First-principles data

bare monoclinic HfO2(001), O atom (bonded to C, and to 2 Hf of the surface) of intact adsorbed hexafluoroacetylacetone (enol), coverage 0.95 per nm² | r2SCAN ΔSCF on r2SCAN+rVV10 geometries (remark: its lab check passed, but had no case like this; the surface is metastable, as it has a lower form; at best metastable, as a reacted form is lower; a bond of the surface opens) | E<sub>B</sub>(O 1s) (adsorbate-free surface E<sub>vac</sub> = 0, calibrated to one experimental line) 537.96 eV | O 1s binding energy shift relative to the substrate peak 1.91 eV | initial-state contribution to the substrate-referenced oxygen 1s binding-energy shift 1.15 eV | final-state relaxation term in BE(O 1s) − BE(substrate O 1s) 0.76 eV
hydroxylated α-cristobalite SiO<sub>2</sub>(101) (single silanols, 4.9 OH/nm²), O atom (in C4H11O2Si; bonded to C and Si; accepting an H bond from O; one of 2 alike) of the adsorbed product of the step O-Si(OEt)3* → O-SiH(OEt)2* + MeCH=O (earlier: Si(OEt)4 binds at O-H and loses OEt as EtOH), areal coverage of 0.61 per square nanometer | PBEsol ΔSCF on r2SCAN+rVV10 geometries (remark: its lab check passed, but had no case like this; the product may have lower forms) | E<sub>B</sub>(O 1s) (adsorbate-free surface E<sub>vac</sub> = 0, calibrated to one experimental line) 538.36 eV | O 1s binding energy shift relative to the substrate peak 0.41 eV
adsorbate-free wurtzite-type ZnO(10-10), surface O atom (bonded to 4 Zn; 0.2 Å below the adsorbate-free surface's top heavy atom) beside the adsorbed product of the step Si2Cl6 → SiCl3* + SiCl3* (SiCl3 = trichlorosilyl), areal coverage of 0.75 per square nanometer | PBEsol ΔSCF on r2SCAN+rVV10 geometries (remark: its lab check passed, but had no case like this; the product may have lower forms) | E<sub>B</sub>(O 1s) (adsorbate-free surface E<sub>vac</sub> = 0, calibrated to one experimental line) 535.08 eV | O 1s binding energy shift relative to the substrate peak -0.53 eV